Simulation summary

Calculations on the La2 Si1 Zn1 (010) surface (No. 11) (6.2 Å film) with r²SCAN yield a surface energy σ of 1.0 J m-2. With r²SCAN, we obtain for the Co1 Rh4 (11-20) surface (No. 166) (5.3 Å film) an electronic density of states near the Fermi level (within about 0.2 eV) of 1.149 states/eV per atom, a spin polarization around the Fermi energy of -10.90 % and a highest spin magnetic moment among all atomic sites of 2.258 μB. With r2SCAN+D4, we obtain for Ag3PSe4 (I-42m) a cell volume per atom of 25 Å³ per atom. Calculations on a sheet of CrMnSe4 (P2/m) (2 layers) with HSE yield a calculated bandgap energy of 0.0 eV. With GGA-PBEsol, we obtain for Cr5 V3 (No. 123) an electronic density of states near the Fermi level (within about 0.4 eV) of 0.705 states/eV per atom. Calculations on Ag4 La1 Mg8 (No. 139) with GGA-PBEsol yield a formation energy per atom of -0.2 eV/atom. With HISS, we obtain for the C1 Cd1 N2 (10-10) surface (No. 166) (5.1 Å film) a calculated bandgap energy of 0.3 eV. With r²SCAN, we obtain for the neutral H_i defect in Cl1 Cs1 F6 (No. 148) (24-atom cell, from the pure elements) a formation energy E_f of -2.2 eV. With r²SCAN, we obtain for a neutral Ga vacancy in Mg5In4Ga (P4/mmm) (40-atom cell, from the pure elements) (remark: doubtful) a formation energy E_f of 0.7 eV. With r²SCAN, we obtain for the (100) surface of Cu2NiO3 (Pmmn) (5.9 Å film) (remark: not the ground state) a surface energy σ of 1.0 J m-2. Calculations on Cd1 Eu1 Sn1 (No. 186) with LDA+U+SOC yield a net spin moment of 2.3 μ_B/atom. With HSE, we obtain for a (100)-oriented film of Rh5 Ta4 (about 8 Å thick ({110} on the underlying cubic axes), with Ru for the outermost Rh) an electronic density of states near the Fermi level (within about 0.2 eV) of 0.563 states/eV per atom. Calculations on the neutral v_Si defect (site 1 of 3) in C6 Si3 Ta2 Ti1 (No. 156) (36-atom cell, from the pure elements) with SG4 (remark: doubtful: it includes the strain energy of another functional's geometry) yield a formation energy E_f of 6.2 eV. Calculations on the (11-20) surface of TaMoN (R3m) (5.9 Å film) with GGA-PBEsol yield a calculated bandgap energy of 0.0 eV. With GGA-PBEsol, we obtain for the neutral Al_Mn defect in Al1 Ga4 Mn1 (No. 140) (24-atom cell, from the pure elements) a formation energy E_f of 0.6 eV. With MACE-MPA-0 (machine-learned potential), we obtain for Au1 Cr1 Pd3 (No. 15) (remark: not the ground state) a bulk modulus B of 145 GPa. With r²SCAN, we obtain for the Te_Ta defect in M-YTaO4 (1 in 4) an a of 7.009 angstrom, a b-axis lattice constant of 11.00 angstrom, a cell length c of 5.096 angstrom, a mean distance between the dopant and its 4 nearest neighbours of 1.957 angstrom and a ΔV/V (per-atom volumes) of 1.431 %. Calculations on Sc5GeSe2S3 (C2/m) with HSE yield a formation energy per atom of -1.9 eV/atom. Calculations on the neutral v_Co defect (next to 5 Hf and 3 Zr) in Co4 Hf3 Zr1 (No. 166) (32-atom cell, from the pure elements) with r²SCAN yield a formation energy E_f of 1.8 eV. Calculations on the (110) surface of ZrCoNiZn (F-43m) (8.5 Å film) with OFR2 (remark: doubtful: it includes the strain energy of another functional's geometry) yield a surface energy σ of 1.8 J m-2. Calculations on the (110) surface of Sc2RhZn (Fm-3m) (4.6 Å film) with WC yield a work function Φ of 3.4 eV. With GGA-PBEsol, we obtain for the Co1 Fe2 Mn2 (010) surface (No. 69) (5.9 Å film) (remark: doubtful) a net spin moment of 1.1 μ_B/atom. With GGA-PBEsol, we obtain for Sn3 Te10 V2 (No. 12) an a of 14.45 angstrom, a b-axis lattice constant of 3.806 angstrom, a cell length c of 15.70 angstrom, a ρ of 6.812 g/cm³, an average nearest-neighbor distance of 2.761 angstrom and a conventional-cell β of 101.8 °. With GGA-PBEsol, we obtain for Sr2MnCu3As4 (P-4m2) (remark: not the ground state) an a of 4.281 angstrom and a cell length c of 10.07 angstrom. With HSE, we obtain for the neutral v_P defect (9-fold site) in Co1 Nb1 P1 (No. 157) (27-atom cell, from the pure elements) (remark: doubtful: it includes the strain energy of another functional's geometry) a formation energy E_f of 2.8 eV. Calculations on the neutral v_Sb defect (site 1 of 2) in Fr1 Rb1 Sb3 (No. 69) (30-atom cell) with mBEEF yield a calculated electronic gap between occupied and empty levels of 0.000 eV. Calculations on the Ni1 Pt2 Ta1 (100) surface (No. 59) (6.6 Å film) with r2SCAN+rVV10 yield a surface energy σ of 2.5 J m-2. With r²SCAN, we obtain for the Li_Au defect (site 1 of 3) in Au4 Ca2 Ga3 Mg1 (No. 115) (1 in 16) an electronic density of states near the Fermi level (within about 0.4 eV) of 0.447 states/eV per atom. With HSE, we obtain for the (0001) surface of Sr3IrN3 (P63/m) (7.9 Å film) a work function Φ of 2.9 eV. Calculations on La2Co2O5 (C2/c) with HSE yield a net spin moment of 0.4 μ_B/atom. Calculations on the neutral v_N defect (next to 6 Nb) in N4 Nb3 Zr1 (No. 187) (32-atom cell, from the pure elements) with GGA-PBEsol yield a formation energy E_f of 3.2 eV. Calculations on CsBeBr3 (Cmc21) with N12-SX yield a calculated direct band gap of 5.907 eV.